vacancy-compensated Sr-doped Pca2₁ Hf0.75Zr0.25O2, Sr on 3.12% of cation sites and vacancies on 1.56% of O sites, stress-free, one quasi-random Hf23Zr8SrO63 cell, single domain, axis 1 the long one and 3 along the polarization as counted from fluorite by r2SCAN (remark: not checked against measurements) => d33 -1.7 pm/V, d31 -3.2 pm/V, d32 -2.6 pm/V, d15 -3.6 pm/V, d24 6.3 pm/V, effective thin-film piezoelectric constant d33,f, clamped in plane, along c -3.44 pm/V
polar orthorhombic Pca21 phase of ZrO2 in which yttrium replaces 12.5% of the cations, filling consecutive cation planes normal to c one at a time, and 3.12% of the oxygen atoms are removed for charge balance, stress-free, Zr28Y4O62 cell, single domain, axis 1 the long one and 3 along the polarization as counted from fluorite by HSE06 (remark: not checked against measurements; the polar phase is strongly distorted; functionals disagree widely) => d33 2.0 pm/V, effective thin-film piezoelectric constant d33,f, clamped in plane, along c 1.35 pm/V
vacancy-compensated Zn-doped Pca2₁ Hf0.5Zr0.5O2, Zn on 9.38% of cation sites and vacancies on 4.69% of O sites, stress-free, one quasi-random Zr15Hf14Zn3O61 cell, single domain, axis 1 the long one and 3 along the polarization as counted from fluorite by r2SCAN+rVV10 (remark: not checked against measurements; linear only in small strains) => d33 -1.6 pm/V, d31 2.0 pm/V, d32 -2.7 pm/V, d15 2.5 pm/V, d24 11.4 pm/V, effective thin-film piezoelectric constant d33,f, clamped in plane, along c -2.10 pm/V
polar Pca2₁ phase of HfO2 with 6.25 cat.% Ta and N on 3.12% of anion sites, stress-free, one quasi-random Hf30Ta2O62N2 cell, single domain, axis 1 the long one and 3 along the polarization as counted from fluorite by r2SCAN+rVV10 (remark: not checked against measurements) => d33 -1.7 pm/V, d31 -3.2 pm/V, d32 -2.0 pm/V, d15 -3.1 pm/V, d24 7.0 pm/V, effective thin-film piezoelectric constant d33,f, clamped in plane, along c -3.25 pm/V
polar orthorhombic (Pca21) HfO2 with La on 12.5% of the cation sites and W on 6.25% of the cation sites, stress-free, one quasi-random Hf26La4W2O64 cell, single domain, axis 1 the long one and 3 along the polarization as counted from fluorite by HSE06 (remark: not checked against measurements) => d33 -6.1 pm/V, d31 -18.2 pm/V, d32 4.0 pm/V, d15 -10.9 pm/V, d24 -2.0 pm/V, effective thin-film piezoelectric constant d33,f, clamped in plane, along c -6.83 pm/V
wurtzite Al0.83Sc0.17N doped with O (12.5% of anion sites), charge-compensated by cation vacancies (4.17% of cation sites), stress-free, one quasi-random Al38Sc8N42O6 cell, single domain by r2SCAN (remark: the same calculation in r2SCAN+rVV10 missed its lab check) => d33 14.0 pm/V, d31 -5.4 pm/V, d15 -2.6 pm/V, effective thin-film piezoelectric constant d33,f, clamped in plane, along c 8.78 pm/V
wurtzite GaN with 4.17% Ca and 2.08% Ta on the cation sublattice, stress-free, one quasi-random Ga45Ca2TaN48 cell, single domain by HSE06 (remark: the same calculation in r2SCAN+rVV10 missed its lab check) => d33 3.3 pm/V, d31 -1.6 pm/V, d15 -3.1 pm/V, effective thin-film piezoelectric constant d33,f, clamped in plane, along c 2.37 pm/V
vacancy-compensated Sm-doped Pca2₁ Hf0.5Zr0.5O2, Sm on 6.25% of cation sites and vacancies on 1.56% of O sites, stress-free, one quasi-random Hf15Zr15Sm2O63 cell, single domain, axis 1 the long one and 3 along the polarization as counted from fluorite by PBEsol (remark: not checked against measurements) => d33 -2.6 pm/V, d31 -1.8 pm/V, d32 -2.8 pm/V, d15 -2.8 pm/V, d24 8.6 pm/V, effective thin-film piezoelectric constant d33,f, clamped in plane, along c -4.15 pm/V